Relaxed structures from a DFT study of Nb on Si's site at the perfect screw dislocation in SiC (F-43m)

They can include metastable forms and reference structures, such as a clean host or a free molecule. Learned potentials proposed many of the starting structures, and made any amorphous part.

The defect in the dipole's cell (C288NbSi287, charge -1), relaxed in r2SCAN:
576
Lattice="16.3671 -15.1168 1.5399 15.8743 15.1168 -1.5401 0 0 12.3218" pbc="T T T"
Si 23.149 7.872 -0.734
C 10.642 7.19 -0.573
C 21.355 7.278 -0.576
Si 10.643 5.307 -0.52
Si 12.424 7.83 -0.466
Si 19.551 10.427 -0.456
C 14.234 4.704 -0.379
C 19.575 4.755 -0.423
Si 16.009 5.355 -0.371
C 16.001 7.241 -0.408
Si 17.778 7.89 -0.433
C 12.423 9.712 -0.442
C 17.772 9.778 -0.397
Si 14.195 10.364 -0.369
Si 14.26 2.819 -0.269
C 14.18 12.248 -0.263
Si 15.94 12.908 -0.228
C 10.92 -0.394 0.049
Si 31.344 0.303 0.008
C 15.887 14.794 -0.036
Si 4.426 0.37 0.066
Si 23.02 0.429 0.155
C 19.762 -2.819 0.31
Si 10.875 -2.282 0.297
C 4.378 2.251 0.295
Si 27.722 2.809 0.323
Si 21.536 -2.164 0.361
C 9.126 -2.991 0.526
C 25.947 2.164 0.511
Si 6.149 2.871 0.502
Si 9.092 -4.819 0.606
C 6.145 4.757 0.581
C 23.403 -5.338 0.661
Si 24.051 5.363 0.726
C 7.282 -5.36 0.848
Si 7.939 5.343 0.813
C 7.945 7.23 0.767
C 24.055 7.25 0.761
Si 25.193 -4.736 0.903
Si 9.74 7.828 0.924
C 25.18 -2.838 0.976
C 22.243 4.802 0.961
Si 20.459 7.912 0.999
C 20.459 9.802 1.04
Si 5.423 -2.135 1.145
C 8.271 -0.462 1.122
C 9.805 2.143 1.075
Si 22.185 2.942 1.086
C 11.553 4.681 1.065
Si 13.332 5.324 1.134
Si 18.68 5.382 1.125
C 13.325 7.208 1.092
C 18.677 7.271 1.092
Si 15.102 7.858 1.131
Si 11.522 10.341 1.082
C 3.652 -2.798 1.201
Si 26.962 -2.254 1.201
Si 11.575 2.794 1.178
C 16.904 4.734 1.181
C 15.095 9.743 1.163
Si 16.868 10.396 1.168
C 15.157 2.19 1.31
C 20.443 2.247 1.26
Si 16.922 2.846 1.291
C 16.845 12.282 1.277
C 26.908 -0.358 1.474
C 18.728 -0.298 1.544
Si 1.757 0.339 1.544
Si 9.947 0.266 1.462
Si 15.218 0.303 1.512
Si 20.463 0.348 1.473
Si 28.684 0.281 1.546
C 13.466 -0.353 1.557
C 5.322 -0.254 1.573
C 15.419 -12.924 1.743
Si 13.516 -2.238 1.748
Si 17.182 -12.267 1.768
C 17.076 -2.837 1.768
Si 18.842 -2.18 1.783
C 28.624 2.168 1.806
Si 3.479 2.877 1.838
C 17.159 -10.38 1.877
Si 13.585 -9.788 1.918
Si 18.934 -9.732 1.939
Si 15.349 -7.257 1.919
C 15.335 -5.371 1.883
Si 17.11 -4.722 1.88
C 11.752 -2.89 1.853
C 11.805 -10.425 1.989
C 13.572 -7.902 1.957
C 18.928 -7.845 1.966
C 20.706 -5.315 2.014
Si 11.762 -4.774 1.96
C 22.5 -2.784 2.042
Si 8.18 -2.249 2.012
Si 9.982 -7.284 2.128
Si 20.711 -7.204 2.062
C 9.983 -5.405 2.126
Si 22.5 -4.687 2.138
Si 7 0.446 2.105
C 7.055 2.31 2.094
Si 24.94 2.855 2.151
C 24.972 4.729 2.196
Si 23.149 7.892 2.35
C 8.86 4.696 2.427
C 26.112 -5.415 2.459
Si 6.376 -4.692 2.451
C 6.385 -2.791 2.542
Si 24.304 -2.24 2.55
Si 8.86 2.805 2.493
Si 21.348 5.415 2.531
C 10.642 7.196 2.508
C 21.354 7.294 2.511
Si 23.054 0.495 2.558
C 23.146 2.362 2.57
Si 10.647 5.312 2.56
Si 12.424 7.832 2.612
Si 17.777 7.889 2.648
C 12.422 9.715 2.634
Si 19.549 10.422 2.625
C 27.887 -2.892 2.724
C 14.23 4.7 2.702
C 19.571 4.766 2.663
Si 16.006 5.352 2.711
C 15.999 7.239 2.674
C 17.77 9.776 2.684
Si 14.195 10.365 2.709
Si 2.733 -2.176 2.805
Si 29.65 -2.239 2.833
C 12.478 2.158 2.784
Si 14.252 2.812 2.814
Si 19.567 2.878 2.783
C 14.18 12.25 2.815
C 17.807 2.225 2.858
Si 15.941 12.909 2.853
C 29.617 -0.352 3.028
C 21.395 -0.256 3.049
Si 12.53 0.277 3.047
Si 17.852 0.337 3.048
C 15.889 14.795 3.046
C 10.728 -0.377 3.135
C 2.639 -0.292 3.05
C 16.11 -0.325 3.08
Si 26.067 0.278 3.122
Si 31.362 0.305 3.075
Si 4.371 0.361 3.137
C 18.083 -12.891 3.286
Si 14.518 -12.299 3.319
C 14.414 -2.868 3.304
Si 16.175 -2.21 3.273
C 14.486 -10.41 3.433
Si 16.26 -9.761 3.427
C 18.015 -5.338 3.448
Si 14.437 -4.752 3.415
C 19.764 -2.799 3.389
Si 10.832 -2.252 3.378
Si 21.538 -2.133 3.447
C 4.378 2.251 3.375
Si 27.701 2.798 3.407
C 19.831 -10.357 3.486
C 16.248 -7.873 3.461
Si 12.67 -7.284 3.515
Si 18.027 -7.226 3.489
C 12.665 -5.4 3.486
Si 19.796 -4.69 3.508
C 24.377 -0.444 3.455
C 25.923 2.157 3.518
Si 10.893 -9.798 3.578
Si 21.61 -9.724 3.626
C 10.889 -7.919 3.623
C 21.609 -7.844 3.634
C 9.044 -2.818 3.603
Si 6.139 2.925 3.592
C 23.407 -5.362 3.739
Si 9.062 -4.741 3.684
C 6.141 4.784 3.668
Si 23.402 -7.244 3.791
Si 24.048 5.359 3.801
C 7.946 7.229 3.849
C 24.057 7.244 3.834
C 7.276 -5.335 3.934
Si 7.943 5.346 3.895
Si 25.221 -4.816 3.972
C 25.25 -2.984 4.037
C 22.246 4.791 4.04
Si 9.742 7.822 4.015
Si 22.245 2.912 4.13
C 11.546 4.672 4.148
Si 20.454 7.913 4.085
C 20.451 9.797 4.126
Si 5.424 -2.156 4.224
C 9.784 2.116 4.178
Si 13.328 5.32 4.216
Si 18.678 5.385 4.208
C 13.322 7.207 4.172
C 18.674 7.272 4.176
Si 15.1 7.858 4.212
C 15.094 9.744 4.243
Si 11.525 10.33 4.167
Si 16.868 10.398 4.249
C 3.652 -2.808 4.281
Si 27.004 -2.283 4.274
C 20.478 2.256 4.319
Si 11.564 2.78 4.267
C 16.903 4.736 4.264
C 15.156 2.191 4.391
Si 16.92 2.849 4.375
C 16.846 12.285 4.358
C 27.048 -0.395 4.522
Si 20.504 0.365 4.538
C 13.464 -0.356 4.607
C 5.262 -0.289 4.631
C 18.748 -0.285 4.616
Si 1.763 0.339 4.634
Si 15.213 0.303 4.577
Si 28.748 0.272 4.614
Si 6.981 0.419 4.622
Si 9.899 0.241 4.722
C 15.425 -12.924 4.82
Si 17.187 -12.268 4.847
Si 13.511 -2.241 4.817
C 11.748 -2.896 4.911
C 17.079 -2.833 4.85
Si 18.845 -2.17 4.865
C 28.631 2.159 4.874
Si 3.482 2.877 4.92
C 17.16 -10.381 4.957
Si 13.581 -9.79 5
Si 18.934 -9.735 5.019
C 13.569 -7.903 5.039
C 18.926 -7.85 5.045
Si 15.348 -7.257 5.001
C 15.335 -5.37 4.966
Si 11.761 -4.778 5.029
Si 17.111 -4.719 4.962
C 11.801 -10.43 5.069
Si 20.708 -7.214 5.14
C 20.699 -5.329 5.09
C 22.486 -2.826 5.096
Si 9.98 -7.286 5.192
C 9.98 -5.406 5.176
Si 22.49 -4.712 5.209
C 24.375 -0.461 5.16
C 7.044 2.242 5.154
Si 24.956 2.801 5.174
Si 8.173 -2.3 5.271
C 24.967 4.698 5.26
Si 23.149 7.877 5.431
Si 6.365 -4.704 5.542
Si 24.298 -2.306 5.458
C 8.85 4.69 5.507
C 26.114 -5.425 5.555
C 6.366 -2.817 5.647
C 8.263 -0.47 5.609
C 23.154 2.278 5.613
Si 8.839 2.798 5.573
Si 10.643 5.306 5.643
Si 21.353 5.409 5.604
C 10.641 7.188 5.592
C 21.354 7.287 5.591
C 19.576 4.765 5.742
Si 12.423 7.828 5.695
Si 17.777 7.893 5.731
C 12.422 9.709 5.719
Si 19.549 10.428 5.708
C 27.893 -2.91 5.81
C 14.233 4.706 5.784
Si 16.007 5.357 5.792
C 15.999 7.243 5.756
C 17.77 9.78 5.767
Si 14.194 10.363 5.792
Si 2.737 -2.17 5.887
Si 29.651 -2.246 5.916
C 12.495 2.162 5.866
C 17.823 2.227 5.936
Si 14.257 2.82 5.895
Si 19.593 2.879 5.852
C 14.18 12.247 5.898
Si 15.939 12.908 5.935
Si 26.04 0.227 6.02
C 29.627 -0.362 6.116
C 2.668 -0.285 6.139
C 21.342 -0.308 6.097
Si 12.613 0.277 6.126
Si 17.856 0.338 6.121
Si 23.046 0.453 6.095
C 15.888 14.794 6.127
C 10.92 -0.394 6.212
C 16.101 -0.321 6.16
Si 31.364 0.303 6.162
Si 4.427 0.371 6.228
C 18.087 -12.891 6.366
Si 14.519 -12.299 6.395
C 14.406 -2.863 6.385
Si 16.173 -2.207 6.353
C 14.487 -10.412 6.511
Si 16.26 -9.762 6.507
C 16.248 -7.876 6.54
C 18.013 -5.343 6.527
Si 14.433 -4.75 6.496
C 19.761 -2.815 6.466
Si 10.875 -2.282 6.46
Si 21.536 -2.167 6.512
C 25.919 2.102 6.538
C 4.379 2.251 6.457
Si 27.701 2.77 6.471
C 19.832 -10.356 6.568
Si 12.665 -7.283 6.597
Si 18.025 -7.229 6.569
C 12.656 -5.396 6.567
Si 19.793 -4.7 6.587
Si 10.886 -9.806 6.656
Si 21.609 -9.718 6.716
C 10.88 -7.913 6.703
C 21.609 -7.839 6.718
C 9.126 -2.99 6.688
Si 6.15 2.871 6.663
C 6.145 4.756 6.742
C 23.403 -5.355 6.816
Si 9.093 -4.817 6.769
Si 23.404 -7.24 6.873
Si 24.066 5.343 6.876
C 7.943 7.23 6.929
C 24.064 7.232 6.914
C 7.282 -5.357 7.013
Si 25.2 -4.767 7.041
Si 7.939 5.343 6.975
C 25.197 -2.883 7.081
C 22.259 4.79 7.11
Si 9.737 7.833 7.088
C 9.803 2.144 7.237
Si 22.276 2.927 7.2
C 11.551 4.683 7.229
Si 20.46 7.911 7.164
C 20.458 9.802 7.205
Si 11.519 10.339 7.244
Si 26.98 -2.276 7.335
Si 5.422 -2.134 7.308
C 8.27 -0.461 7.284
Si 11.573 2.795 7.341
C 16.905 4.737 7.343
Si 13.33 5.326 7.297
Si 18.681 5.384 7.287
C 13.322 7.211 7.256
C 18.677 7.272 7.256
Si 15.099 7.86 7.294
C 15.092 9.745 7.326
Si 16.865 10.397 7.331
C 3.651 -2.797 7.365
C 20.503 2.248 7.395
C 16.84 12.283 7.441
C 15.158 2.192 7.471
Si 16.923 2.849 7.451
C 26.943 -0.412 7.551
Si 9.946 0.266 7.625
Si 20.483 0.352 7.611
C 13.467 -0.353 7.721
C 5.32 -0.254 7.737
C 18.743 -0.294 7.698
Si 1.757 0.339 7.707
Si 15.219 0.305 7.676
Si 28.697 0.265 7.669
C 15.433 -12.925 7.893
Si 17.189 -12.267 7.924
C 17.081 -2.835 7.929
Si 13.516 -2.239 7.91
Si 18.85 -2.178 7.945
C 28.651 2.151 7.933
C 17.161 -10.38 8.037
C 15.335 -5.373 8.044
Si 17.111 -4.721 8.042
C 11.752 -2.891 8.015
Si 3.48 2.877 7.999
C 11.796 -10.449 8.143
Si 13.578 -9.799 8.077
Si 18.934 -9.733 8.099
C 13.567 -7.909 8.117
C 18.927 -7.847 8.126
Si 15.346 -7.26 8.08
Si 11.763 -4.776 8.122
Si 20.709 -7.207 8.221
C 20.703 -5.323 8.171
C 22.497 -2.809 8.177
Si 8.18 -2.249 8.174
Si 25.024 2.78 8.227
Si 9.984 -7.29 8.291
C 9.984 -5.409 8.287
Si 22.495 -4.699 8.291
Si 6.999 0.447 8.267
C 7.054 2.311 8.257
C 24.991 4.682 8.337
Si 23.081 0.467 8.537
Si 23.153 7.877 8.507
C 26.104 -5.406 8.622
Si 6.376 -4.693 8.614
Si 24.311 -2.279 8.609
C 8.859 4.699 8.589
C 6.385 -2.791 8.704
C 23.21 2.314 8.723
Si 8.859 2.807 8.655
Si 10.645 5.318 8.723
Si 21.36 5.394 8.686
C 10.637 7.206 8.673
C 21.359 7.278 8.67
C 19.579 4.758 8.818
C 15.998 7.24 8.835
Si 12.421 7.836 8.776
Si 17.776 7.889 8.81
C 12.415 9.719 8.801
C 17.769 9.775 8.846
Si 19.548 10.422 8.787
C 27.881 -2.902 8.882
C 12.478 2.158 8.944
Si 19.585 2.871 8.921
C 14.23 4.701 8.863
Si 16.006 5.353 8.872
Si 14.189 10.367 8.874
Si 2.73 -2.175 8.968
Si 29.64 -2.243 8.993
C 24.454 -0.524 9.007
C 17.82 2.223 9.008
Si 14.252 2.813 8.974
C 14.169 12.253 8.981
Si 15.932 12.91 9.017
C 29.601 -0.357 9.184
C 2.635 -0.292 9.216
C 16.122 -0.324 9.242
C 21.44 -0.254 9.171
Si 26.097 0.192 9.181
Si 12.53 0.277 9.209
Si 17.87 0.336 9.208
Si 31.35 0.304 9.236
C 15.874 14.796 9.212
C 10.728 -0.377 9.296
Si 4.368 0.361 9.301
C 18.084 -12.891 9.447
Si 16.181 -2.21 9.434
Si 14.527 -12.305 9.463
C 14.417 -2.868 9.465
C 19.779 -2.796 9.546
Si 10.832 -2.254 9.539
C 26.054 2.033 9.504
C 4.375 2.252 9.538
Si 27.741 2.767 9.527
C 14.486 -10.414 9.59
C 19.832 -10.356 9.647
Si 16.259 -9.762 9.587
C 16.248 -7.874 9.621
Si 18.028 -7.225 9.649
C 12.665 -5.403 9.647
C 18.018 -5.337 9.608
Si 14.438 -4.754 9.576
Si 21.567 -2.132 9.594
Si 10.899 -9.816 9.735
Si 12.669 -7.289 9.677
Si 19.802 -4.687 9.667
Si 21.61 -9.722 9.787
C 10.891 -7.93 9.784
C 21.61 -7.842 9.795
Si 9.063 -4.745 9.845
C 9.044 -2.821 9.764
Si 6.138 2.927 9.754
C 6.141 4.787 9.83
C 23.404 -5.355 9.899
Si 23.402 -7.237 9.953
Si 24.068 5.329 9.955
C 7.944 7.237 10.011
C 24.06 7.227 9.989
C 7.278 -5.345 10.091
Si 25.209 -4.786 10.137
Si 7.942 5.352 10.057
C 25.228 -2.945 10.191
C 22.258 4.754 10.198
Si 9.736 7.839 10.18
Si 20.457 7.906 10.241
C 9.784 2.117 10.338
Si 22.221 2.868 10.295
C 11.546 4.673 10.308
C 13.322 7.208 10.333
C 18.676 7.266 10.334
C 20.452 9.792 10.284
Si 11.518 10.341 10.337
C 3.651 -2.808 10.442
Si 26.989 -2.289 10.434
Si 5.423 -2.157 10.385
Si 11.564 2.78 10.427
C 16.905 4.733 10.421
Si 13.328 5.321 10.376
Si 18.681 5.378 10.365
Si 15.1 7.859 10.373
C 15.093 9.745 10.404
Si 16.868 10.398 10.409
C 15.159 2.19 10.548
C 20.462 2.239 10.465
Si 16.924 2.846 10.528
C 16.844 12.285 10.518
C 27.017 -0.423 10.686
Si 15.217 0.303 10.736
Si 20.547 0.356 10.691
C 13.467 -0.357 10.767
C 5.262 -0.289 10.793
C 18.777 -0.289 10.776
Si 1.753 0.339 10.798
Si 28.72 0.261 10.774
Si 6.981 0.419 10.783
Si 9.899 0.24 10.882
C 15.421 -12.925 10.978
Si 17.183 -12.268 11.007
C 17.086 -2.833 11.011
Si 13.512 -2.242 10.977
Si 18.857 -2.173 11.024
C 28.626 2.154 11.041
C 17.16 -10.381 11.117
C 15.337 -5.371 11.126
Si 17.114 -4.719 11.123
C 11.748 -2.897 11.071
Si 3.478 2.877 11.083
C 11.803 -10.449 11.228
Si 13.58 -9.797 11.16
Si 18.934 -9.733 11.179
C 13.57 -7.906 11.201
C 18.928 -7.847 11.206
Si 15.348 -7.258 11.162
Si 11.761 -4.78 11.189
Si 20.711 -7.207 11.3
C 9.98 -5.411 11.336
C 20.706 -5.32 11.251
C 22.494 -2.796 11.257
C 7.044 2.242 11.314
Nb 24.892 2.627 11.259
Si 9.983 -7.294 11.352
Si 22.498 -4.688 11.37
Si 8.173 -2.301 11.43
C 24.978 4.744 11.458
Si 24.298 -2.218 11.625
C 26.102 -5.399 11.726
Si 6.366 -4.709 11.7
Si 8.839 2.799 11.733
C 8.85 4.692 11.667
C 6.366 -2.821 11.805
C 8.262 -0.471 11.769
C 24.417 -0.413 11.794
Si 21.353 5.399 11.762
C 22.955 2.217 11.888
C 27.876 -2.9 11.987
Si 2.735 -2.17 12.046
C 12.496 2.161 12.024
Si 19.579 2.868 12.012
Si 29.636 -2.243 12.086
C 17.814 2.221 12.091
Si 26.049 0.199 12.226
C 29.595 -0.357 12.294
C 2.665 -0.285 12.298
C 16.105 -0.323 12.317
C 21.341 -0.318 12.3
Si 12.614 0.276 12.285
Si 17.864 0.333 12.277
C 18.081 -12.89 12.529
C 14.408 -2.862 12.544
Si 16.174 -2.208 12.511
Si 14.516 -12.303 12.558
C 14.486 -10.413 12.674
C 19.832 -10.354 12.729
Si 16.26 -9.763 12.667
C 16.249 -7.876 12.701
Si 18.026 -7.228 12.73
C 12.659 -5.393 12.727
C 18.014 -5.344 12.689
Si 14.435 -4.749 12.656
Si 19.795 -4.699 12.749
Si 10.893 -9.803 12.815
Si 12.668 -7.279 12.758
Si 21.609 -9.714 12.877
C 10.888 -7.906 12.865
C 21.61 -7.833 12.88
Si 23.404 -7.229 13.035
